crystal, symmetry, system, theory, remark, result
gas-phase dissociative electron attachment e⁻ + LaCl2(OtBu) → LaCl2⁻ + OtBu, -, -, CCSD(T)//ωB97X-D3(BJ), not checked against measurements, thermochemical threshold energy at 0 K 3.77 eV
O vacancy in amorphous In–La–O with a cation ratio In:La of 5:1, -, -, DD-PBE0, a learned potential made the glass; not checked against measurements; only 4 of 12 sites gave a value; in r2SCAN it would probably ionise first at most sites; a larger cell would probably lower r2SCAN's barrier at most sites, "standard deviation over sites of the lowest single-hop barrier (charge 0, the vacancy moves) 0.79 eV"
the first intermediate in the aqueous cleavage of the Si-Si bond of Si(SiH3)(OH)2-SiH3 (a cluster model of silicon) by HF, -, "6 further explicit waters, etchant at 1 mol/L, associative path; at this point: adduct", B3LYP-D4/C-PCM, -, Si-Si distance (bond to the leaving group) 2.359 Å; Si-F distance (new bond) 1.795 Å; angle between the new bond and the bond to the leaving group 87 degrees
"hydroxylated α-cristobalite SiO2(101) (single silanols, 4.9 OH/nm²)", -, "band of the O-H stretch of weakly hydrogen-bonded OH bonded to Si (the lower in wavenumber of 2 such; 3 modes per cell) at the reacting site before the step O-H* + Hf(OiPr)4 → O-Hf(OiPr)3* + iPrOH, simulation cell of 1.6 nm²", rev-vdW-DF2, such values missed their lab check in r2SCAN+rVV10, harmonic wavenumber (intensity-weighted mean) 3538 cm-1
polar orthorhombic (Pca21) HfO2 with Ho on 18.8% of the cation sites and compensating vacancies on 4.69% of the O sites, -, "zero stress, one Hf26Ho6O61 special quasirandom structure (SQS)", r2SCAN, not checked against measurements; the polar phase is strongly distorted, Hill bulk modulus 207 GPa; Hill shear modulus 90 GPa
In dangling bond (backed by two P and one O) with Si in place of the In near the interface of Al2O3 on In-terminated InP(001), -, "in InP, 0.3 Å from the lower cation-terminated InP(001)/Al2O3 interface (no. 2)", HISS, one site in one model; the defect moves or rebonds away from this site; the same calculation in HSE06 missed its lab check, transition level above valence band of InP (+2/+1) 1.15 eV
monoclinic (P21/c) HfO2, -, "clamped to the polar phase's (101) plane at +3% biaxial strain, in its own lowest orientation", HSE06 on r2SCAN+rVV10 geometries, not checked against measurements, energy relative to the polar Pca21 film -38.6 meV per formula unit
O interstitial at SiO2/4H-SiC interfaces on the two polar faces, -, "0.6 Å into the amorphous SiO2 from interface 2, the C face, (000-1), of 4H-SiC against SiO2, bonded to 1 C + 2 Si at charge +2, bonded to 2 Si at charge -2", TASK, one site in one model; shallow levels aren't counted, stable charge with the Fermi level at the VBM of 4H-SiC 0.00 e; stable charge with the Fermi level at the CBM of 4H-SiC -2 e
reactant complex for gas-phase abstraction from MoO2Br2 by GeH3 to give MoO2Br and GeH3Br, -, S = 1/2, ωB97X-D3(BJ), -, entropy at 298 K and 1 bar relative to the separated reactants -141.7 J/(mol K); Mo-Ge distance (additional bond between the two reactants) 2.95 Å; Mo-Ge Mayer bond order (additional bond between the two reactants) 0.41; total Hirshfeld charge on the first reactant's atoms -0.09 e; net spin population on the first reactant's atoms 0.47
amorphous Ga-Zn oxide (Ga:Zn = 2:1), -, "O atom (bonded to 2 Ga and 1 Zn; 3.44 Å from the defect) at interstitial H (charge -1; as H on metal; nearest metals Ga at 1.5 Å, Zn at 2.2 Å, Ga at 2.7 Å, Ga at 3.2 Å and Zn at 3.7 Å)", r2SCAN, such values missed their lab check; a learned potential made the glass; usually not the lowest form at this charge, quadrupole coupling C_Q of ¹⁷O 5.38 MHz; field-gradient asymmetry η 0.39
bare Co(0001) surface, -, "O atom (bonded to N, and to Co of the surface) of intact adsorbed N2O, adsorbed at an areal density of 1.19/nm²", RPBE ΔSCF on r2SCAN+rVV10 geometries, "not checked against measurements; at best metastable, as a reacted form is lower", "core-level O 1s binding-energy shift (relative to O bonded to N in gaseous N2O, after adding the adsorbate-free surface's work function) -6.68 eV"
porous carbon-doped oxide (SiCOH) with a methyl-to-silicon ratio of 2:3 (Si27C18O45H54 supercell), -, "reaction Si-CH3 + CH3OH → Si-OCH3 + CH4 of one molecule with one Si-CH3 bond, one typical bond, r = 1.84 Å, θ(Si–C–X) = 109°/111°/112°, nearest neighbors of attacked Si: 3 O and 1 C, of leaving C: 3 H and 1 Si", transition-state theory on r2SCAN+rVV10, not checked against measurements; the glass is a bond-switching model; no tunnelling or back reaction, "log10 of the prefactor in s⁻¹ (including the zero-point term, 25 °C) 12.9; log10 of the rate constant in s⁻¹ (once the molecule is beside the bond, 400 °C) -4.4; log10 of the rate per bond in s⁻¹ (in equilibrium with the gas at 1 bar, 400 °C) -7.9; log10 of the prefactor in s⁻¹ (including the zero-point term, 400 °C) 11.8; log10 of the rate constant in s⁻¹ (once the molecule is beside the bond, 900 °C) 2.2; log10 of the rate per bond in s⁻¹ (in equilibrium with the gas at 1 bar, 900 °C) -2.5"
"the aqueous conversion of [Bi(CH3N5)2(OH)2(H2O)]⁺ (roughly square pyramidal, singlet, ligand bound by 2 ring N, protonated at ring N ×2) to [Bi(CH2N5)(CH3N5)(OH)(H2O)3]⁺ (octahedral, singlet, ligand bound by 2 ring N, protonated at ring N)", -, "balanced by liquid water; ligand, in any protonation state: 5-aminotetrazolate", PBE0-D3(BJ)/SMD//B3LYP-D4 with no outer waters, not checked against measurements, standard Gibbs energy change at 25 °C 13.4 kJ/mol
oxygen vacancy (V_O) in amorphous indium hafnium zinc oxide with In:Hf:Zn = 3:1:2, -, -, HSE06 (relaxed in HSE06), a learned potential made the glass; not checked against measurements, "standard deviation over sites of the lowest single-hop barrier (charge +2, the vacancy moves) 0.29 eV"
diffusion of B along the (11-21)[1-100] symmetric tilt GB in hcp Ru, -, -, RPBE, the same calculation in r2SCAN missed its lab check, migration barrier of the interstitial B (along [1-100]) 1.07 eV; migration barrier of the interstitial B (along [11-2-6]) 1.26 eV
Al3Hf, I4/mmm, "free-standing 2.88 nm thick (001) film, D022 structure, 13 atomic layers, both faces Al-terminated", r2SCAN, -, relaxed interlayer spacing (layers 1 and 2 from the top) 2.130 Å; relaxed interlayer spacing (layers 2 and 3 from the top) 2.157 Å; relaxed interlayer spacing (layers 3 and 4 from the top) 2.230 Å
wurtzite AlN with Mg on 16.7% of the cation sites and Ti on 16.7% of the cation sites, -, "(0001) film at 0% biaxial strain, one quasi-random Al32Mg8Ti8N48 cell, lowest unconstrained path found for polarization reversal in 48 formula units", r2SCAN+rVV10, not checked against measurements, switching barrier 68.6 meV per formula unit
adsorbate-free β-Ga2O3(010), -, "Cl atom (in Cl3Ti; bonded to Ti, and to Ga of the surface; one of 2 alike) of the adsorbed product of the step TiCl4 → TiCl3* + Cl*, adsorbed at an areal density of 0.73/nm²", r2SCAN on r2SCAN+rVV10 geometries, "the surface is metastable, as it has a lower form; the product may have lower forms", "Bader charge of Cl (ground state) -0.59 e; Bader charge of Cl (with the core hole, counting its charge) 0.07 e; adsorbate's gain of Bader electrons with the core hole (which overstates the charge transfer) 0.28"
hexagonal wurtzite GaN having Ca on 18.8% of its cation sites and compensating vacancies on 6.25% of its N sites, -, "zero stress, single Ga39Ca9N45 SQS, monodomain state", r2SCAN+rVV10, not checked against measurements, "piezoelectric constant e33 1.13 C/m²; piezoelectric constant e31 -0.47 C/m²; piezoelectric constant e15 -0.34 C/m²; piezoelectric constant e31,f of a clamped film -0.87 C/m²"
amorphous InGaZnO4, -, "Zn atom (bonded to 5 O; 3.60 Å from the defect) at an O vacancy with one H 3.4 Å away (charge -1; as H on metal; the missing O was bonded to 3 In and 1 Ga; the metals nearest to the vacant site are Ga at 1.5 Å, Zn at 1.9 Å, Ga at 2.2 Å, Zn at 3.2 Å and Ga at 3.3 Å)", r2SCAN, "not checked against measurements; a learned potential made the glass; metals trap two of the electrons, and in HSE06 such forms are almost never as stable as charge +1; without the cell's charged background, about 0.2 eV higher per unit of positive charge; with the core hole its sign may differ", initial-state Zn 1s binding-energy shift (relative to its element's mean in the defect-free film) 0.10 eV; initial-state Zn 1s binding-energy shift (relative to the same atom without the defect) 0.03 eV
bixbyite In2O3, "Ia-3, no. 206", "V_O-Hf_In associate, on In bonded to 6 O at 2.19 Å on average, magnetization 0 μB per cell at charge +3 and 1 μB per cell at charge +2", DD-r2SCAN, "the pair isn't bound at some charges; from an extrapolated curve; such barriers missed their lab check, and real ones can be far lower", classical capture barrier from the configuration-coordinate curves (electron capture at charge +3) 0.00 eV; Marcus capture barrier (electron capture at charge +3) 0.01 eV
α-Al2O3, "R-3c, no. 167", "Ru_Al, charge 0, spin 1/2, about C3 symmetry, nucleus: O with 4 Al at 1.84 to 1.98 Å, 3.84 Å from the atom with the most spin, mean of 3 alike", PBEsol on HSE06 geometries, -, isotropic ¹⁷O hyperfine coupling a -1.49 MHz; axial ¹⁷O hyperfine coupling b (A∥ = a + 2b) -0.51 MHz; quadrupole coupling eQVzz/h of ¹⁷O 2.14 MHz; net spin on the atom (in its Voronoi cell) 0.002 electrons
"Ir(111), with a quarter layer of O in fcc hollows (2×2)", -, "recoil ejection of IrO from the surface, 9.908 eV outward recoil normal to the surface applied to all of IrO including shared ligands, one trajectory, 9 Ir-Ir and 2 O-Ir bonds to the surface, Ir 1.22 Å below the highest atom, A = 1.02 nm², T = 0 K", r2SCAN molecular dynamics, -, gain in potential energy (at 202.57 fs) 8.25 eV; gain in potential energy (at 258.25 fs) 8.42 eV
"aqueous cleavage of the Ge-Si bond of GeH2-Si on an edge of a ten-atom cage cut from silicon and capped with H, as on a (100) face, with Si elsewhere (a cluster model of SiGe) by OH⁻", -, "extra explicit H2O: 3, etchant: 1 mol/L, pathway: direct, no adduct", LC-ωPBE-D3(BJ)/SMD//B3LYP-D4, "this method missed its lab check; no saddle was found, so a constrained structure stands in for it", "Gibbs energy of the first transition state relative to the separated reactants (Ge-O forms, Ge-Si breaks and H transfer, 25 °C) 124.5 kJ/mol"
"indium zinc oxide (amorphous, 1 In per 1 Zn)", -, "In atom (with a share of the trapped electrons; neighbours O at 2.10, 2.13, 2.15 and 2.26 Å; nearest metal In at 2.67 Å; 4.56 Å from the defect) at interstitial H (charge -1; as a hydroxyl; nearest metals In at 2.6 Å, Zn at 2.6 Å, In at 2.6 Å, In at 2.9 Å and Zn at 2.9 Å)", LAK on r2SCAN geometries, "such values missed their lab check, which had only other elements; a learned potential made the glass; metals trap two of the electrons, and in HSE06 such forms are almost never as stable as charge +1; includes a lasting rearrangement of the glass; the sign means little, as η is near 1", quadrupole coupling C_Q of ¹¹⁵In 195 MHz; field-gradient asymmetry η 0.92
"indium zinc oxide (amorphous, 5 In per 1 Zn)", -, "O atom (bonded to 4 In at 2.15 to 2.63 Å), quenched structure 5, no defects", LAK on r2SCAN geometries, such values missed their lab check; a learned potential made the glass, quadrupole coupling C_Q of ¹⁷O 3.35 MHz
Al2O3 layer on the (0001) surface of Al0.25Ga0.75N, -, Ga atom (bonded to 3 N at 1.97 to 2.02 Å; 1.9 Å from the defect's centre; 3.4 Å into the Al0.25Ga0.75N from the interface at the Ga face (0001) of Al0.25Ga0.75N) at an N vacancy (charge 0; spin moment 1 μB; 4.0 Å into the Al0.25Ga0.75N from the interface at the Ga face (0001) of Al0.25Ga0.75N) in a stack, HSE06, one small model of the interface; the glass has partly ordered, intrinsic-atomic-orbital (IAO) charge of Ga (ground state) 0.54 e
"Ge–Si bond scission in aqueous Ge(SiH3)2(OH)-SiH3, a molecular model of SiGe, by H2O with the aid of H3PO4", -, "extra explicit H2O: 3, etchant: 1 mol/L, pathway: direct, no adduct", r2SCAN-D4/SMD//B3LYP-D4, this method missed its lab check; ωB97M-V's barriers for Ge and SiGe are far above those from measured etch rates, "Gibbs energy barrier at 25 °C (largest rise from the reactants or any minimum reached first) 160.1 kJ/mol; log10 of the Eyring rate per bond in s⁻¹ (25 °C, 1 mol/L of etchant) -15.3"
magnesium–oxygen vacancy pair (Mg on the Ti site) located at the 180° (100) domain boundary in tetragonal PbTiO3, -, "a and b constrained to the SrTiO3 lattice, 0 charge state, sites at (0.5, 0.5, 0.5) and (0.5, 0.5, 0) in units of the non-polar reference cell, wall area per defect 65 Å²", r2SCAN+rVV10, not checked against measurements; the defect partly reverses its neighbours, binding energy to the wall (positive if they attract) 0.054 eV
WSe2, -, "knocked-on tungsten atom, 2H polytype, bonded to 6 Se, 150-atom cell at 0 K, r2SCAN+rVV10 lattice, recoil about 3° off [-1010] and 38° from a bonded neighbour, impact parameter 1.6 Å to the W atom 2.9 Å ahead, single trajectory at 42.8 eV recoil energy", RPBE on r2SCAN geometries, not checked against measurements, energy stored in the relaxed damage 9.12 eV
"Si(100)-(2×1), with one OH and one H on each dimer, and every OH on the same side of the row", -, "reaction O-H* + O-GaMe2* → (O)2GaMe* + CH4 (later ligand exchange; following O-H* + GaMe3 → O-GaMe2* + CH4; the grafted Ga is bonded to one O and one OH of the surface), 1.18 nm² cell", HSE06-D3(BJ)//r2SCAN+rVV10, not checked against measurements, "reaction energy (to the separated products) -0.09 eV; reaction energy (to the adsorbed products, before desorption) -0.28 eV; desorption energy of the gaseous product 0.19 eV"
3C-SiC, "F-43m, no. 216", "C_Si-B_Si associate, ground-state structure at each charge state q", r2SCAN, the pair may not be bound; not checked against measurements, "relaxation volume (charge -1, Fermi level at the valence band top) -15.7 Å³; relaxation volume (charge -1, Fermi level at the conduction band bottom) -15.2 Å³; slope of the formation energy with tensile biaxial strain in the (001) plane (charge -1, Fermi level at the valence band top, minimum over orientations) 298 meV/%; slope of the formation energy with tensile biaxial strain in the (001) plane (charge -1, Fermi level at the valence band top, maximum over orientations) 304 meV/%; slope of the formation energy with tensile strain under uniaxial stress along [110] (charge -1, Fermi level at the valence band top, minimum over orientations) 158 meV/%; slope of the formation energy with tensile strain under uniaxial stress along [110] (charge -1, Fermi level at the valence band top, maximum over orientations) 163 meV/%"